Simulation summary

r2SCAN run on H at the Σ13 (320)[001] symmetric tilt grain boundary in fcc Cu, one solute atom per 0.69 nm² (remark: not checked against measurements) finished: free-surface segregation energy from an interstitial site in bulk Cu (negative if bound), solute left where the cleavage finds it = -0.61 eV